1. orthorhombic Hf0.5Zr0.5O2 sandwiched between W(001) electrodes, W atom (bonded to 1 O at 2.09 Å, 6 W at 2.50 to 3.14 Å and 1 La at 3.41 Å; bonded to the added La; in the electrode's outer plane that the polarization points towards) at La on Hf's site (2.4 Å into the orthorhombic Hf0.5Zr0.5O2 from the electrode's outer plane that the polarization points towards) in a stack: r²SCAN ΔSCF (remark: atoms' shifts narrowly missed their lab check; one small model of the interface) W 4f7/2 BE (vs. E_F, calibrated to one measured line) 31.03 eV, W 4f BE shift vs. the mean BE inside the defect-free electrode 0.06 eV
2. α-cristobalite SiO2(101) with 4.9 single silanols per nm², W atom (in C10H24N3O3W; bonded to 3 N, and to O of the surface) of the adsorbed product of the step O-W(NtBu)2(NMe2)* + O3 → O-W(NtBu)2(NMeCH2-OOOH)* (earlier: W(NtBu)2(NMe2)2 binds at O-H and loses NMe2 as HNMe2), coverage 0.61 per nm²: HSE06 ΔSCF on r²SCAN+rVV10 geometries (remark: its lab check passed, but had no case like this; its calibration, in a metal, may not carry over; the product may have lower forms; less sure for a transition metal in a compound) BE(W 4f7/2) relative to E_vac of the surface prior to adsorption (single-line experimental calibration) 39.51 eV
3. bare (110)-oriented tungsten surface, surface W atom (bonded to 10 W, and to 2 C of the adsorbate; level with the adsorbate-free surface's top heavy atom; one of 2 alike) beside intact adsorbed HfCp(NMe2)3, areal coverage of 0.88 per square nanometer: r²SCAN ΔSCF on r²SCAN+rVV10 geometries (remark: its lab check passed, but had no case like this; partly dissociated, with a bond stretched by over 18%) W 4f7/2 binding energy (referenced to the Fermi level, calibrated to one measured line) 30.99 eV, W 4f7/2 binding energy shift relative to the substrate peak -0.40 eV, initial-state contribution to the substrate-referenced tungsten 4f7/2 binding-energy shift -0.30 eV, final-state relaxation term in BE(W 4f7/2) − BE(substrate W 4f7/2) -0.10 eV